{"compound": "ThS", "space_group": "Fm-3m", "system": "(100) surface", "method": "r²SCAN+rVV10", "work function Φ [eV]": 2.18, "experiment": "ThS (Fm-3m): work function = 3.4 eV (Richardson constant 100 A/cm2K2)"}
{"compound": "Cu3Au-type Mn3Ge", "system": "(110) slab", "method": "r2SCAN meta-GGA", "work function Φ [eV]": 4.01}